{"formula": "non-crystalline In-Ga oxide of metal composition In:Ga = 1:5", "case": "Ga atom (bonded to 5 O; 3.00 Å from the defect) at interstitial H (charge -1; as a hydroxyl; nearest metals Ga at 2.5 Å, Ga at 2.5 Å, Ga at 2.6 Å, Ga at 2.6 Å and Ga at 3.0 Å)", "xc": "r2SCAN", "remark": "not checked against measurements; a learned potential made the glass; metals trap two of the electrons, and in HSE06 such forms are almost never as stable as charge +1; without the cell's charged background, about 0.2 eV higher per unit of positive charge; with the core hole its sign may differ", "Ga 1s binding energy shift without final-state effects, relative to the Ga average in the defect-free film [eV]": -0.31, "Ga 1s binding energy shift without final-state effects, relative to the same atom in the absence of the defect [eV]": -0.24}